Crystal, Case, Method, Remark, Result
"gallium zinc oxide (amorphous, 1 Ga per 2 Zn)", "Zn atom (bonded to 4 O; 3.80 Å from the defect) at an O vacancy holding one H (charge -1; as H on metal; the missing O was bonded to 4 Zn; nearest metals Zn at 1.7 Å, Zn at 2.0 Å, Zn at 2.3 Å, Zn at 2.7 Å and Zn at 3.3 Å)", r²SCAN, "not checked against measurements; a learned potential made the glass; it may ionize in a larger cell; metals trap two of the electrons, and in HSE06 such forms are almost never as stable as charge +1; includes a lasting rearrangement of the glass; without the cell's charged background, about 0.2 eV higher per unit of positive charge; with the core hole its sign may differ", initial-state Zn 1s binding-energy shift (relative to its element's mean in the defect-free film) 0.19 eV; initial-state Zn 1s binding-energy shift (relative to the same atom without the defect) -0.03 eV
"gallium zinc oxide (amorphous, 1 Ga per 5 Zn)", "Zn atom (bonded to 4 O; 3.64 Å from the defect) at an O vacancy (charge +2; the missing O was bonded to 1 Ga and 2 Zn; nearest metals Zn at 2.0 Å, Zn at 2.7 Å, Ga at 2.7 Å, Zn at 2.8 Å and Zn at 3.0 Å)", r²SCAN, "not checked against measurements; a learned potential made the glass; includes a lasting rearrangement of the glass; without the cell's charged background, about 0.2 eV higher per unit of positive charge; with the core hole its sign may differ", initial-state Zn 1s binding-energy shift (relative to its element's mean in the defect-free film) 0.22 eV; initial-state Zn 1s binding-energy shift (relative to the same atom without the defect) 0.02 eV
amorphous In-Zn oxide (In:Zn = 1:5), "Zn atom (bonded to 4 O; 3.53 Å from the defect) at an O vacancy holding two H (charge 0; as two H on metals; the missing O was bonded to 2 In and 2 Zn; nearest metals Zn at 1.9 Å, In at 2.2 Å, In at 2.5 Å, Zn at 2.7 Å and Zn at 3.6 Å)", r²SCAN, not checked against measurements; a learned potential made the glass; with the core hole its sign may differ, initial-state Zn 1s binding-energy shift (relative to its element's mean in the defect-free film) -0.08 eV; initial-state Zn 1s binding-energy shift (relative to the same atom without the defect) 0.07 eV
"indium zinc oxide (amorphous, 1 In per 2 Zn)", "Zn atom (bonded to 4 O; 3.32 Å from the defect) at an O vacancy holding one H (charge -1; as H on metal; the missing O was bonded to 4 Zn; nearest metals Zn at 1.7 Å, Zn at 1.7 Å, Zn at 1.9 Å, Zn at 2.3 Å and Zn at 3.2 Å)", r²SCAN, "not checked against measurements; a learned potential made the glass; it may ionize in a larger cell; metals trap two of the electrons, and in HSE06 such forms are almost never as stable as charge +1; without the cell's charged background, about 0.2 eV higher per unit of positive charge; with the core hole its sign may differ", initial-state Zn 1s binding-energy shift (relative to its element's mean in the defect-free film) 0.05 eV; initial-state Zn 1s binding-energy shift (relative to the same atom without the defect) -0.02 eV
non-crystalline InGaZnO4, "Zn atom (bonded to 4 O; 3.90 Å from the defect) (the higher in shift of 2 such) at an O vacancy holding one H (charge -1; as H on metal; the missing O was bonded to 2 In, 1 Ga and 1 Zn; nearest metals In at 1.8 Å, Zn at 1.9 Å, Ga at 2.3 Å, In at 2.6 Å and Zn at 3.0 Å)", r²SCAN, "not checked against measurements; a learned potential made the glass; it may ionize in a larger cell; metals trap two of the electrons, and in HSE06 such forms are almost never as stable as charge +1; without the cell's charged background, about 0.2 eV higher per unit of positive charge; with the core hole its sign may differ", initial-state Zn 1s binding-energy shift (relative to its element's mean in the defect-free film) -0.16 eV; initial-state Zn 1s binding-energy shift (relative to the same atom without the defect) -0.28 eV
"amorphous multicomponent oxide with In, Ga and Zn cations in a mole ratio of 1:3:6", "Zn atom (bonded to 4 O; 3.33 Å from the defect) at an O vacancy (charge +2; the missing O was bonded to 2 Ga and 1 Zn; nearest metals Ga at 1.6 Å, Ga at 2.0 Å, Zn at 2.4 Å, Ga at 3.3 Å and Zn at 3.3 Å)", r²SCAN, "not checked against measurements; a learned potential made the glass; includes a lasting rearrangement of the glass; without the cell's charged background, about 0.2 eV higher per unit of positive charge; with the core hole its sign may differ", initial-state Zn 1s binding-energy shift (relative to its element's mean in the defect-free film) 0.31 eV; initial-state Zn 1s binding-energy shift (relative to the same atom without the defect) 0.53 eV
"amorphous multicomponent oxide with In, Ga and Zn cations in a mole ratio of 1:1:2", "Zn atom (bonded to 4 O; 2.39 Å from the defect) at interstitial H (charge -1; as a hydroxyl; nearest metals Zn at 2.4 Å, Zn at 2.4 Å, Zn at 2.5 Å, Zn at 2.8 Å and In at 2.9 Å)", r²SCAN, "not checked against measurements; a learned potential made the glass; it may ionize in a larger cell; metals trap two of the electrons, and in HSE06 such forms are almost never as stable as charge +1; includes a lasting rearrangement of the glass; without the cell's charged background, about 0.2 eV higher per unit of positive charge; with the core hole its sign may differ", initial-state Zn 1s binding-energy shift (relative to its element's mean in the defect-free film) 0.09 eV; initial-state Zn 1s binding-energy shift (relative to the same atom without the defect) 0.14 eV
"gallium zinc oxide (amorphous, 2 Ga per 1 Zn)", "Zn atom (neighbours O at 1.87, 1.98, 1.99 and 2.10 Å; nearest metal Ga at 2.77 Å), undefected host, quenched structure no. 7", r²SCAN, not checked against measurements; a learned potential made the glass, initial-state Zn 1s binding-energy shift (relative to its element's mean in the defect-free film) 0.43 eV
"gallium zinc oxide (amorphous, 1 Ga per 1 Zn)", "Zn atom (bonded to 4 O; 3.95 Å from the defect) at interstitial H (charge -1; as H on metal; nearest metals Zn at 1.6 Å, Zn at 1.8 Å, Ga at 3.1 Å, Ga at 3.1 Å and Zn at 3.3 Å)", r²SCAN, "not checked against measurements; a learned potential made the glass; usually not the lowest form at this charge; without the cell's charged background, about 0.2 eV higher per unit of positive charge; with the core hole its sign may differ", initial-state Zn 1s binding-energy shift (relative to its element's mean in the defect-free film) -0.14 eV; initial-state Zn 1s binding-energy shift (relative to the same atom without the defect) 0.06 eV
"amorphous multicomponent oxide with In, Ga and Zn cations in a mole ratio of 5:1:6", "Zn atom (bonded to 5 O; to 4 O without the defect; 2.42 Å from the defect) at interstitial H (charge -1; as a hydroxyl; nearest metals Zn at 2.4 Å, Zn at 2.4 Å, Zn at 2.4 Å, Ga at 2.6 Å and In at 2.7 Å)", r²SCAN, "not checked against measurements; a learned potential made the glass; it may ionize in a larger cell; metals trap two of the electrons, and in HSE06 such forms are almost never as stable as charge +1; includes a lasting rearrangement of the glass; without the cell's charged background, about 0.2 eV higher per unit of positive charge; with the core hole its sign may differ", initial-state Zn 1s binding-energy shift (relative to its element's mean in the defect-free film) -0.27 eV; initial-state Zn 1s binding-energy shift (relative to the same atom without the defect) 0.03 eV
"indium zinc oxide (amorphous, 2 In per 1 Zn)", "Zn atom (bonded to 4 O; 2.17 Å from the defect) at interstitial H (charge -1; as a hydroxyl; nearest metals Zn at 2.2 Å, In at 2.3 Å, In at 2.4 Å, In at 2.6 Å and Zn at 2.7 Å)", r²SCAN, "not checked against measurements; a learned potential made the glass; it may ionize in a larger cell; metals trap two of the electrons, and in HSE06 such forms are almost never as stable as charge +1; includes a lasting rearrangement of the glass; without the cell's charged background, about 0.2 eV higher per unit of positive charge; with the core hole its sign may differ", initial-state Zn 1s binding-energy shift (relative to its element's mean in the defect-free film) 0.65 eV; initial-state Zn 1s binding-energy shift (relative to the same atom without the defect) 0.11 eV
"amorphous multicomponent oxide with In, Ga and Zn cations in a mole ratio of 3:1:1", "Zn atom (bonded to 5 O; 2.06 Å from the defect) at an O vacancy with one H 4.0 Å away (charge -1; as H on metal; the missing O was bonded to 2 In and 2 Zn; the metals nearest to the vacant site are Ga at 1.6 Å, In at 1.6 Å, Zn at 2.1 Å, Ga at 3.2 Å and Zn at 3.4 Å)", r²SCAN, "not checked against measurements; a learned potential made the glass; it may ionize in a larger cell; metals trap two of the electrons, and in HSE06 such forms are almost never as stable as charge +1; without the cell's charged background, about 0.2 eV higher per unit of positive charge; with the core hole its sign may differ", initial-state Zn 1s binding-energy shift (relative to its element's mean in the defect-free film) -0.18 eV; initial-state Zn 1s binding-energy shift (relative to the same atom without the defect) -0.32 eV